## Hf₅Si₄ in No. 193
rev-vdW-DF2 results
remark: doubtful: it includes the strain energy of another functional's geometry
enthalpy of formation: -0.75 eV atom⁻¹

## Ru3Co3Ge2Si4 in Amm2
r2SCAN results
N(E) within ~0.4 eV of EF: 0.298 states/eV per atom
electron spin polarization in an energy window around EF: 43.58 %
largest single-site spin moment (m_max): 1.075 μB

## AlBN2 in P-4m2, neutral N vacancy (next to 4 B), 32-atom cell, from the pure elements
PBEsol results
ΔEf: 6.12 eV

## SrPdP in P63/mmc, (11-20) surface, 10.2 Å film
HSE06 results
N(E) within ~0.2 eV of EF: 0.543 states/eV per atom

## CoPtCuAl5 in P4mm
r2SCAN results
net spin moment: 0.10 μ_B/atom

## WO₃ in No. 221, manganese replacing tungsten (MnW), site fraction 1/8
HSE06 results
remark: doubtful: the moment doesn't fit the electron count, so bands are partly filled on this k-mesh
computed largest gap near EF: 0.941 eV
computed energy gap between occupied and unoccupied states: 0.000 eV
total magnetization of the cell: 3.5 μB
largest single-site spin moment (m_max): 2.751 μB
measured: WO3 (P21/c): band gap = 2.6 eV (n-type)

## CaPd₄Bi₂ in No. 136, hafnium replacing calcium (HfCa), site fraction 1/4
r2SCAN+SOC results
N(E) within ~0.4 eV of EF: 0.489 states/eV per atom

## AsP in No. 156, sheet, layer count 1
v2-sregTM results
remark: doubtful
electron affinity (EA): 4.22 eV

## Sn₃Se₄(110) surface in No. 12, film 11.5 angstroms in thickness
HSE06 results
computed E_gap: 0.19 eV

## WPd₂Au₂ in No. 8
LDA results
mean atomic volume: 15.2 Å^3/atom

## CaNi₄Si₂(001) surface in No. 136, film 5.4 angstroms in thickness
r2SCAN results
work function: 3.86 eV

## A15 Fe(001) surface, film 9.4 angstroms in thickness
r2SCAN+rVV10 results
remark: doubtful: it includes the strain energy of another functional's geometry
surface energy: 2.71 J/m^2
measured: Fe (Im-3m): mean surface energy = 2.1 J/m² (generally measured just below the melting point)

## ZnCdSiF₈ in No. 8
r2SCAN results
crystallographic density Dx: 4.810 g/cm^3
mean nearest-neighbour (NN) spacing: 1.820 angstrom
cell length a: 8.734 angstrom
b: 6.735 angstrom
c lattice constant: 4.338 angstrom
angle between the a and c axes of the conventional cell: 104.5 °

## monoclinic NbTe₂ in No. 12, gold replacing niobium (AuNb) (site 2 of 2), site fraction 1/9
PBEsol results
N(E) within ~0.4 eV of EF: 0.469 states/eV per atom

## La₂AgCu in No. 31, gold replacing silver (AuAg), site fraction 1/8
r2SCAN results
N(E) within ~0.4 eV of EF: 0.862 states/eV per atom

## wolframite-type InVO4 in P2/c, Na substituting for In, 1 in 4
HSEsol results
computed largest gap near EF: 2.262 eV
computed energy gap between occupied and unoccupied states: 2.262 eV
total magnetization of the cell: 2 μB
largest single-site spin moment (m_max): 0.718 μB

## Cd₄S₃Te in No. 6, indium replacing cadmium (InCd) (site 2 of 4), site fraction 1/16
r2SCAN+D4 results
substitution energy: 0.96 eV

## In₂Al₂AsSb₃ in No. 8, neutral arsenic on the indium site (AsIn) (site 1 of 4), 48-atom cell, μi = μi(pure element)
r2SCAN+rVV10 results
ΔEf: 1.45 eV

## AgAu₃Sn in No. 15, neutral silver-site vacancy (VAg), 30-atom cell, μi = μi(pure element)
HSE06 results
remark: doubtful: it includes the strain energy of another functional's geometry
ΔEf: 0.23 eV

## VMnGa in I4mm, (110) surface, 12.6 Å film
PBEsol results
mean nearest-neighbour (NN) spacing: 2.369 angstrom
film thickness measured between the outermost atomic centers: 11.07 angstrom
shortest interatomic contact: 2.173 angstrom

## Ti₈C₄NO₃ in No. 166
PBEsol results
N(E) within ~0.4 eV of EF: 0.373 states/eV per atom
G_VRH: 167.6 GPa
modulus of elasticity (Hill average): 412.2 GPa
C11: 477.8 GPa
C12: 142.0 GPa
C13: 149.5 GPa

## PtPd₂Ni₅ in No. 25, neutral nickel-site vacancy (VNi) (site 5 of 5), 32-atom host supercell
r2SCAN+rVV10 results
largest single-site spin moment (m_max): 0.998 μB

## Pd₃Ge in No. 62
SG4 results
remark: doubtful: it includes the strain energy of another functional's geometry
enthalpy of formation: -0.48 eV atom⁻¹

## Cu3AsSe4 in Pmn21, neutral Se interstitial, 32-atom cell, from the pure elements
PBEsol results
ΔEf: 1.20 eV

## Hf2Au8Zn in C2/m, neutral Au-on-Hf antisite, 33-atom cell
r2SCAN results
mean radial displacement of the defect's first coordination shell (positive outward): -0.004 angstrom
max. displacement of host atoms: 0.471 angstrom

## γ-Ti₃O₅, beryllium replacing oxygen (BeO) (site 1 of 3), site fraction 1/20
HSE06 results
N(E) within ~0.4 eV of EF: 0.108 states/eV per atom

## BaSn₂O₃(001) surface in No. 74, film 5.1 angstroms in thickness
LAK results
electron affinity (EA): 3.03 eV

## Ba3La3As2PSe3 in Cm
PBEsol results
compression modulus: 53 GPa

## LaCrAs₂ in No. 166
r2SCAN results
mean atomic volume: 22.2 Å^3/atom

## AuSb in No. 225
r2SCAN+SOC results
mean atomic volume: 23.0 Å^3/atom

## CoPt₂Ni₂Si₄(11-20) surface in No. 156, film 7.8 angstroms in thickness
HISS results
work function: 4.94 eV

## K₂YBiS₄ in No. 10, neutral yttrium-site vacancy (VY), 32-atom cell, μi = μi(pure element)
PBEsol results
ΔEf: 9.57 eV